First-principles data

crystal  case  theory  remark  site-minimum formation energy, charge +1 [eV]  defect formation energy at the lowest-energy site (q = -1, only the hydride counted for q = -1) [eV]  formation energy at the energetically preferred site for a hydroxyl beside a pair of trapped electrons, net charge -1 [eV]
H_i in amorphous InGaZnO₄ generated with a cooling rate of 3 K/ps  168-atom supercell, sample 7, EF at the CBM, referenced to ½H₂  HSE06 (relaxed in HSE06)  a learned potential made the glass; not checked against measurements  -0.71  0.67  0.13